Compound  Symmetry  System  Theory  Remark  Result
Pb4Hg2S3Se3  C2/m  -  rVV10  -  near-Fermi-level density of states (DOS, window half-width ≈ 0.4 eV) 0.159 states/eV per atom
ordered In0.75Ga0.25Sb0.5As1.5  P3m1, no. 156  lattice parameters set to In3GaAl2As6 values  r²SCAN  -  near-Fermi-level density of states (DOS, window half-width ≈ 0.4 eV) 0.271 states/eV per atom
ordered Y3CuAl0.5In1.5  I4mm, no. 107  -  r²SCAN  -  near-Fermi-level density of states (DOS, window half-width ≈ 0.4 eV) 0.604 states/eV per atom
La2Au  Immm, no. 71  -  r2SCAN+SOC  -  near-Fermi-level density of states (DOS, window half-width ≈ 0.4 eV) 1.262 states/eV per atom
CaMn2NP  Cmcm  -  mBEEF  -  near-Fermi-level density of states (DOS, window half-width ≈ 0.4 eV) 0.550 states/eV per atom; spin polarization around the Fermi energy 3.06 %; highest spin magnetic moment among all atomic sites 1.751 Bohr magnetons
W2Mo2GeSi7  P4mm  -  GGA-PBEsol  -  near-Fermi-level density of states (DOS, window half-width ≈ 0.4 eV) 0.130 states/eV per atom; isotropic shear modulus μ (Hill approximation) 186.7 GPa; Hill-averaged Young's modulus 436.7 GPa; single-crystal elastic constant C11 414.0 GPa; single-crystal elastic constant C12 126.3 GPa; single-crystal elastic constant C13 98.51 GPa
Cr8Al3C  P422, no. 89  -  r²SCAN  -  near-Fermi-level density of states (DOS, window half-width ≈ 0.4 eV) 0.834 states/eV per atom
Ba3Eu3Ca2Mg4  I4/mmm  -  r²SCAN  not the ground state  near-Fermi-level density of states (DOS, window half-width ≈ 0.4 eV) 1.765 states/eV per atom; spin polarization around the Fermi energy 43.84 %; highest Γ-point phonon frequency of the simulation cell 166.2 cm-1; highest spin magnetic moment among all atomic sites 7.104 Bohr magnetons; ΔE_mix vs. P4/mmm Ba3CaMg2 and P4/mmm Eu3CaMg2 24.41 meV per atom